Simulation summary

| Compound | Symmetry | System | Theory | Remark | Atomic volume [Å3/atom] |
|---|---|---|---|---|---|
| TiHfCN | R3m | - | PET-OMAD-S (machine-learned potential) | - | 10.7 |
| Ga2TeSe | P-6m2, No. 187 | pressure: 1 GPa | PET-OMat-S+D3(BJ) (machine-learned potential) | - | 26.3 |
| TiSiGe | C2/m, No. 12 | - | PET-OMat-S (machine-learned potential) | - | 15.4 |
| Ru2CoIrSi8 | R3m, No. 160 | pressure: 3 GPa | DFT-PBEsol | - | 14.1 |
| Fe4Se3F5 | Cmcm | - | PET-OMat-S (machine-learned potential) | not the ground state; doubtful: it relaxed to a cell whose proportions differ from the given one's by over 8% | 17.8 |
| PbSc2ZrO6 | R32 | at 4 GPa | PET-OMAD-S (machine-learned potential) | - | 12.3 |
| Ba2SrZr3O9 | Amm2 | - | SevenNet-l3i5 (machine-learned potential) | - | 15.2 |
| Eu2STe | P4/mmm | - | PET-OMat-S (machine-learned potential) | - | 30.7 |